Simulation summary

crystal  case  functional  remark  result
Ge(111):Cl (1 ML Cl on the top Ge atoms) after adsorption of 21.7 O per nm²  lateral cell area of 1.25 nm²  r2SCAN+rVV10  a rebuilt layer, which a real surface needn't reach  mean net atomic charge (Bader) before modification, surface Ge that gains 3 added O neighbors 0.17 e; q_Ge from Bader analysis, averaged over surface Ge with 3 bonded added O, after modification 1.95 e; initial mean bond distance to back-bonded Ge neighbors, intact bonds, for surface Ge that takes up 3 added O 2.447 Å; mean interatomic distance along intact Ge–Ge back bonds in the modified surface, for surface Ge binding 3 added O 2.429 Å
H-capped Si0.5Ge0.5(100)-(2×1) (one H per dimer atom) after uptake of 2.4 HCl per nm²  lateral cell area of 1.23 nm²  r2SCAN+rVV10  a rebuilt layer, which a real surface needn't reach; one random arrangement of the alloy  mean net atomic charge (Bader) before modification, surface Si that gains 1 added H neighbors 0.07 e; q_Si from Bader analysis, averaged over surface Si with 1 bonded added H, after modification 0.79 e; ⟨d⟩ before modification (intact back bonds to Ge and Si, surface Si receiving 1 added H) 2.386 Å; average intact back-bond distance to Ge and Si on the modified surface, for surface Si coordinated by 1 added H 2.374 Å
GaN(10-10) whose top Ga and N atoms carry one OH and one H respectively, after adsorbing 4.1 HF per nm²  lateral cell area of 0.99 nm²  r2SCAN+rVV10  a rebuilt layer, which a real surface needn't reach  average Bader atomic charge before the modification, for lifted surface N bonded to 1 of the added H -1.51 e; mean Bader charge after the modification, lifted surface N bonded to 1 H of the added atoms -1.26 e; average pre-modification N–Ga bond distance over the unbroken backbonds of lifted surface N coordinated to 1 added H 1.951 Å; N–Ga bond length following modification, averaged over the intact back bonds of raised surface N bonded to 1 added H 1.954 Å
NiAl (110) surface, bare before adsorption, with 8.7 × 10¹⁴ N atoms/cm² adsorbed  lateral cell area of 0.92 nm²  r2SCAN+rVV10  a rebuilt layer, which a real surface needn't reach  mean net atomic charge (Bader) before modification, surface Ni that gains 1 added N neighbors -1.81 e; q_Ni from Bader analysis, averaged over surface Ni with 1 bonded added N, after modification -0.62 e; starting mean length of the surviving Ni–Al back bonds at surface Ni to which 1 added N will be bonded 2.443 Å; ⟨d(Ni–Al)⟩ of the intact back bonds after modification for surface Ni bonded to 1 of the added N atoms 2.482 Å